Calculated properties

| Compound | Space group | Case | Method | Remark | Result |
|---|---|---|---|---|---|
| monoclinic IrNiCu3Al5 | Cm | shear strain of +3% between the [100] and [010] directions | PBEsol | - | N(E) within ~0.2 eV of EF 0.314 states/eV per atom; strain energy 3.042 meV per atom; shear stress τ 2.358 GPa |
| monoclinic FeIr3Pd3 | Cm | - | HSE06 | not the ground state | N(E) within ~0.2 eV of EF 0.593 states/eV per atom; spin polarisation near the Fermi level -5.52 %; maximum site-projected spin moment 3.652 μB |
| hexagonal TiSe | P-6m2 | in the unit cell of ZrSe | MS1 | - | N(E) within ~0.2 eV of EF 0.230 states/eV per atom; average band velocity magnitude at EF 2.034 10⁵ m/s |
| rhombohedral Hf3Ti3Ir2 | R32 | - | OFR2 | - | N(E) within ~0.2 eV of EF 1.202 states/eV per atom |